- monoclinic ZrO2 in P21/c, C on O's site next to Y on Zr's site, charge 0, spin 1/2, on the O site with 3 Zr at a mean 2.09 Å, about C1 symmetry, nucleus: O with 3 Zr at 2.04 to 2.15 Å, 2.74 Å from the atom with the most spin: HSE06 (remark: the sign means little, as η is near 1) ¹⁷O quadrupole coupling constant 0.57 MHz, η 0.92
- monoclinic hafnium dioxide in P21/c, no. 14, Se replacing O, charge +1, spin 1/2, on the O site with 3 Hf at a mean 2.08 Å, about C1 symmetry, nucleus: O with 4 Hf at 2.13 to 2.32 Å, 2.93 Å from the atom with the most spin: r²SCAN on HSE06 geometries (remark: this charge is never the stable one) ¹⁷O quadrupole coupling constant -0.99 MHz, Voronoi spin population of the atom 0.020 electrons
- alpha-quartz silicon(IV) oxide, Zr–Cu defect pair (Zr_{Si}–Cu_{i}), charge 0, spin 1/2, about C1 symmetry, nucleus: O with 1 Si at 1.59 Å and 1 Zr at 1.94 Å, 4.05 Å from the atom with the most spin: r²SCAN on HSE06 geometries (remark: this charge is never the stable one) ¹⁷O quadrupole coupling constant -2.48 MHz, Voronoi spin population of the atom 0.008 electrons
- cubic indium sesquioxide, N replacing O, charge +2, spin 1/2, about C1 symmetry, nucleus: O with 4 In at 2.16 to 2.23 Å, 2.71 Å from the atom with the most spin: r²SCAN on HSE06 geometries ¹⁷O quadrupole coupling constant 1.49 MHz, Voronoi spin population of the atom 0.050 electrons
- InGaZnO4 in P2/m, W on In's site next to a vacancy of Zn, Ga and Zn ordered in rows, charge 0, spin 1/2, on the In site with 6 O at a mean 2.19 Å, about C1 symmetry, nucleus: O with 1 Ga at 1.92 Å, 2 In at 2.16 to 2.19 Å and 1 W at 2.60 Å, 2.6 Å from the atom with the most spin: HSE06 (remark: sensitive to the k-mesh) ¹⁷O quadrupole coupling constant -1.78 MHz, η 0.23, Voronoi spin population of the atom 0.012 electrons, PAW-sphere s spin population of the atom 0.002 electrons, p-projected spin magnetization within the atom's PAW sphere 0.004 electrons
- zircon-type ZrSiO4, N–P defect pair (N_{O}–P_{Si}), charge -1, spin 1/2, about C1 symmetry, nucleus: O with 1 Si at 1.61 Å and 2 Zr at 2.19 to 2.21 Å, 2.21 Å from the atom with the most spin: DD-PBE0 on HSE06 geometries (remark: this charge is never the stable one; the sign means little, as η is near 1) ¹⁷O quadrupole coupling constant -2.71 MHz
- hafnium zirconate in Pc, no. 7, F–Ti defect pair (F_{O}–Ti_{Hf}), polar orthorhombic phase, Hf and Zr in alternate (001) planes, charge +2, spin 1/2, on the O site with 1 Hf and 2 Zr at a mean 2.11 Å, about C1 symmetry, nucleus: O with 2 Hf at 2.02 to 2.20 Å and 1 Zr at 2.15 Å, 4.99 Å from the atom with the most spin: r²SCAN on HSE06 geometries ¹⁷O quadrupole coupling constant 1.54 MHz, Voronoi spin population of the atom 0.022 electrons
- magnesium monoxide, Li–N defect pair (Li_{Mg}–N_{O}), charge +1, spin 1/2, about C1 symmetry, nucleus: O with 5 Mg at 2.02 to 2.07 Å and 1 Li at 2.22 Å, 2.74 Å from the atom with the most spin: r²SCAN on HSE06 geometries (remark: this charge is never the stable one) ¹⁷O quadrupole coupling constant 1.06 MHz, Voronoi spin population of the atom 0.021 electrons
- rutile titanium(IV) oxide in P42/mnm, no. 136, Pt replacing Ti, charge +1, spin 1/2, about C1 symmetry, nucleus: O with 3 Ti at 1.92 to 2.05 Å, 2.77 Å from the atom with the most spin: HSE06 (remark: the sign means little, as η is near 1) ¹⁷O quadrupole coupling constant 1.48 MHz, η 1
- theta-aluminium oxide in C2/m, no. 12, Hf–Mg defect pair (Hf_{Al}–Mg_{Al}), charge +1, spin 1/2, on the Al site with 6 O at a mean 1.93 Å and the Al site with 6 O at a mean 1.93 Å, about C1 symmetry, nucleus: O with 2 Al at 1.83 to 1.96 Å and 1 Mg at 2.08 Å, with the most spin: r²SCAN on HSE06 geometries (remark: HSE06, which gave the structure, may spread the hole too far) ¹⁷O quadrupole coupling constant -9.14 MHz, Voronoi spin population of the atom 0.575 electrons
- cubic yttrium(III) oxide, Ni replacing Y, charge -2, spin 1/2, on the Y site with 6 O at a mean 2.28 Å, about C1 symmetry, nucleus: O with 3 Y at 2.16 to 2.22 Å, 2.95 Å from the atom with the most spin: r²SCAN on HSE06 geometries ¹⁷O quadrupole coupling constant -0.87 MHz, Voronoi spin population of the atom 0.013 electrons
- beta-gallia, Re replacing Ga, charge +3, spin 1/2, on the Ga site with 6 O at a mean 2.00 Å, about Cs symmetry, nucleus: O with 1 Re at 1.88 Å and 2 Ga at 1.92 to 2.13 Å, 1.88 Å from the atom with the most spin, mean of 2 alike: r²SCAN on HSE06 geometries ¹⁷O quadrupole coupling constant -2.21 MHz, Voronoi spin population of the atom 0.064 electrons